With HSE06+SOC, we obtain for holes in SrCuTeF [P4/nmm] a maximum PF/τ at 600 K with a Seebeck coefficient of at least 100 μV/K in magnitude of 16 ×10¹⁰ W/(m K² s).
With r2SCAN+rVV10, we obtain for Ag2CdGeTe3Se [Cm] (at 300 K) a lattice component of thermal conductivity (κl) of 0.57 W/m·K, a lattice thermal conductivity without isotope scattering of 0.57 W/m·K, a κ_lat (grain size 100 nm) of 0.47 W/m·K, a lattice contribution to the thermal diffusivity of 0.43 mm²/s, a heat capacity at constant volume (Cv) of 1.33 MJ/(m³ K) and a specific-heat-weighted anharmonic phonon linewidth in percent of frequency of 7.0.
Calculations on Cl2N2O4PdRb2 [#64] with HSE yield an electronic dielectric constant of 2.85, a RI of 1.69, a birefringence of 0.051, a reflectance R (hν < Eg) of 0.066 and an electronic part of the polarisability (αel) of 20.5 Å³ per formula unit.
With HSE06+SOC, we obtain for hole carriers in Ba2CaO3 [#164] a S at carrier concentration 1e+18 cm⁻³ and T = 600 K of 829 uV/K, a S at carrier concentration 1e+19 cm⁻³ and T = 600 K of 631 uV/K, a S at carrier concentration 1e+20 cm⁻³ and T = 600 K of 433 uV/K and a S at carrier concentration 1e+21 cm⁻³ and T = 600 K of 240 uV/K.
Calculations on electrons in Rb2Hg2PdCl8 [C2/m] with HSE06+SOC yield a S at carrier concentration 1e+18 cm⁻³ and T = 600 K of -724 uV/K, a S at carrier concentration 1e+19 cm⁻³ and T = 600 K of -526 uV/K, a S at carrier concentration 1e+20 cm⁻³ and T = 600 K of -326 uV/K and a S at carrier concentration 1e+21 cm⁻³ and T = 600 K of -119 uV/K.
Calculations on Ni2HfGeO6 [R3] with r2SCAN+U yield a 1D u_rms(Ni) at 0 K of 0.038 angstrom, a 1D u_rms(Hf) at 0 K of 0.027 angstrom, a 1D u_rms(Ge) at 0 K of 0.032 angstrom and a 1D u_rms(O) at 0 K of 0.051 angstrom.
Calculations on stannite-type CdCu2GeTe4 with r2SCAN+rVV10 yield an average linear CTE at 100 K of 5.9 ppm/K, an average linear CTE at 200 K of 8.6 ppm/K, an average linear CTE at 300 K of 9.2 ppm/K, an average linear CTE at 400 K of 9.5 ppm/K, an average linear CTE at 500 K of 9.6 ppm/K and an average linear CTE at 700 K of 9.8 ppm/K.
Calculations on Gd3NbO7 [#20] with GGA-PBEsol yield a longitudinal e_max of 0.25 C/m2, a maximum longitudinal piezoelectric strain constant of 1.8 pC/N, a largest shear piezoelectric strain coefficient of 8.6 pC/N, an absolute hydrostatic piezoelectric constant dh of 0.0 pC/N, a piezoelectric voltage constant g33 maximized over crystal orientation of 6.6 mV m/N and a maximum k_t² of 0.1 %.
Calculations on Ba3BiLaS6 [#167] (evaluated at temperature T = 600 K) with r2SCAN+rVV10 yield a 100 × F_cubic/F_harmonic at classical thermal displacements of 25, a percentage contribution of four-phonon processes to the scattering of heat-carrying phonons of 9 and an off-diagonal contribution to lattice thermal conductivity in percent of 34.
With HSE06+SOC, we obtain for hole carriers in ordered Mg0.5Hg0.5S [#115] a largest ratio of power factor to scattering time at 300 K of 12 ×10¹⁰ W/(m K² s), a largest ratio of power factor to scattering time at 600 K of 41 ×10¹⁰ W/(m K² s) and a largest ratio of power factor to scattering time at 900 K of 71 ×10¹⁰ W/(m K² s).
With r²SCAN, we obtain for BeSe4Zn3 [#215] a convex hull distance ΔE_hull of 17 meV per atom, an energy of cohesion of 3.15 eV/atom and a volumetric mass density of 5.09 g/cm3.
With r²SCAN, we obtain for LaZnAsO [R-3m] (at 300 K) an intragrain lattice thermal conductivity along a for a grain size of 100 nm of 4.8 W/m·K, a single-grain lattice thermal conductivity κl (b axis, 100 nm grain) of 4.8 W/m·K and a lattice contribution to the thermal conductivity along c within one grain of size 100 nm of 2.2 W/m·K.
With r2SCAN+rVV10, we obtain for I3Y [#148] (evaluated at temperature T = 300 K) a 100 × F_cubic/F_harmonic at classical thermal displacements of 21, a percentage contribution of four-phonon processes to the scattering of heat-carrying phonons of 18 and an off-diagonal contribution to lattice thermal conductivity in percent of 9.
With r²SCAN, we obtain for CdAlIO6 [P-31c] (at 300 K) a Λ_median of heat-carrying phonons of 35 nm, a median phonon group velocity (heat-carrying modes) of 3.0 km/s and a median τ of heat-carrying phonons of 11 ps.
With r²SCAN, we obtain for RhTa8 [#139] a superconducting Tc for a Coulomb pseudopotential of 0.10 of 2.2 K and a superconducting Tc for a Coulomb pseudopotential of 0.16 of 0.73 K.
With r²SCAN, we obtain for Ti2CN [R-3m] a cell volume per atom of 9.8 Å3/atom.
Calculations on CoO4V [#63] with r2SCAN+U yield a 1D u_rms(Co) at 298 K of 0.055 angstrom, a 1D u_rms(V) at 298 K of 0.058 angstrom and a 1D u_rms(O) at 298 K of 0.074 angstrom.
Calculations on ErS2Tl [#166] (evaluated at temperature T = 300 K) with r2SCAN+rVV10 yield an intragrain lattice thermal conductivity along a for a grain size of 100 nm of 1.9 W/m·K, a single-grain lattice thermal conductivity κl (b axis, 100 nm grain) of 1.9 W/m·K and a lattice contribution to the thermal conductivity along c within one grain of size 100 nm of 0.87 W/m·K.
With HSE06+SOC, we obtain for mobile electrons in La2Se4Sr [#122] a largest ratio of power factor to scattering time at 300 K of 15 ×10¹⁰ W/(m K² s), a largest ratio of power factor to scattering time at 600 K of 39 ×10¹⁰ W/(m K² s) and a largest ratio of power factor to scattering time at 900 K of 58 ×10¹⁰ W/(m K² s).
With HSE06+SOC, we obtain for mobile electrons in Ag4P10Sn [#160] a S at carrier concentration 1e+18 cm⁻³ and T = 900 K of -39 uV/K, a S at carrier concentration 1e+19 cm⁻³ and T = 900 K of -73 uV/K and a S at carrier concentration 1e+20 cm⁻³ and T = 900 K of -95 uV/K.
With r²SCAN, we obtain for RuIr3O8 [Immm] a F_vib including zero-point energy at 50 K of 81 meV per atom, a F_vib including zero-point energy at 100 K of 80 meV per atom, a F_vib including zero-point energy at 200 K of 74 meV per atom, a F_vib including zero-point energy at 298 K of 62 meV per atom, a F_vib including zero-point energy at 600 K of -9 meV per atom and a F_vib including zero-point energy at 1000 K of -156 meV per atom.
Calculations on ordered In0.75Al0.25As [#215] (evaluated at temperature T = 600 K) with r2SCAN+rVV10 yield a lattice component of thermal conductivity (κl) of 7.4 W/m·K, a lattice thermal conductivity without isotope scattering of 7.4 W/m·K, a κ_lat (grain size 100 nm) of 3.7 W/m·K, a lattice contribution to the thermal diffusivity of 4.8 mm²/s, a heat capacity at constant volume (Cv) of 1.53 MJ/(m³ K) and a specific-heat-weighted anharmonic phonon linewidth in percent of frequency of 1.6.
With r²SCAN, we obtain for BeCdSe2 [#122] (remark: signs depend on the cell's orientation) a piezoelectric tensor component e14 of 0.09 C/m2 and a piezoelectric tensor component e36 of 0.05 C/m2.
Calculations on hole carriers in CInTi2 MAX phase with r2SCAN+SOC (remark: The undoped crystal's own electrons and holes change the coefficient by 10 μV/K or more up to 10²¹ per cm³ at 300 K, up to 10²¹ at 600 K and up to 10²¹ at 900 K, and the second set's often at heavier doping and lower temperature too. Those values hang on the overlap, and on giving electrons and holes the same relaxation time. r2SCAN can close a real gap. HSE06 gives these bands no gap) yield a S at carrier concentration 1e+18 cm⁻³ and T = 600 K of 13 uV/K, a S at carrier concentration 1e+19 cm⁻³ and T = 600 K of 13 uV/K, a S at carrier concentration 1e+20 cm⁻³ and T = 600 K of 13 uV/K and a S at carrier concentration 1e+21 cm⁻³ and T = 600 K of 14 uV/K.
With r²SCAN, we obtain for FeSe5Th2 [#15] a phonon cutoff frequency of 219 cm-1, a highest long-wavelength LO phonon frequency ωLO of 219 cm-1, a centroid of the phonon DOS of 124 cm-1, a Debye temperature from the mean phonon frequency of 238 K, a maximum phonon gap width Δω_max of 0 cm-1 and an E_ZPE of 23.1 meV per atom.
Calculations on AsErOZn [#129] (evaluated at temperature T = 600 K) with r²SCAN yield a wavenumber below which modes carry 50% of the heat in a polycrystal with 100 nm grains of 75 cm-1 and a wavenumber below which modes carry 90% of the heat in a polycrystal with 100 nm grains of 425 cm-1.
Calculations on mobile electrons in β-Br3CsPb with HSE06+SOC yield a S at carrier concentration 1e+18 cm⁻³ and T = 600 K of -387 uV/K, a S at carrier concentration 1e+19 cm⁻³ and T = 600 K of -201 uV/K and a S at carrier concentration 1e+20 cm⁻³ and T = 600 K of -74 uV/K.
Calculations on FeO [#15] with r2SCAN+U yield a 1D u_rms(Fe) at 298 K of 0.075 angstrom and a 1D u_rms(O) at 298 K of 0.079 angstrom.
With r²SCAN, we obtain for the Si 2p core level of Ti3Si [P42/n] (reference: silicon, in space group 227) a Fermi-referenced EB of 97.66 eV, a core-level shift of -1.13 eV, an initial-state contribution to the core-level shift of -0.86 eV and a relaxation contribution to the binding energy shift of -0.28 eV.
With r²SCAN, we obtain for Ca2O12Si4Zr [#11] a F_vib including zero-point energy at 50 K of 87 meV per atom, a F_vib including zero-point energy at 100 K of 86 meV per atom, a F_vib including zero-point energy at 200 K of 78 meV per atom, a F_vib including zero-point energy at 298 K of 64 meV per atom, a F_vib including zero-point energy at 600 K of -12 meV per atom and a F_vib including zero-point energy at 1000 K of -164 meV per atom.
Calculations on Cu2OCl2 [Fddd] (at 600 K) with r²SCAN yield a median group velocity of heat-carrying phonons along the direction of lowest thermal conductivity of 1.3 km/s and a median τph (heat carriers, lowest-κ direction) of 3.6 ps.
With r2SCAN+SOC, we obtain for hole carriers in Ca4MgN6Si2 [#70] a S at carrier concentration 1e+18 cm⁻³ and T = 900 K of 762 uV/K, a S at carrier concentration 1e+19 cm⁻³ and T = 900 K of 563 uV/K, a S at carrier concentration 1e+20 cm⁻³ and T = 900 K of 365 uV/K and a S at carrier concentration 1e+21 cm⁻³ and T = 900 K of 169 uV/K.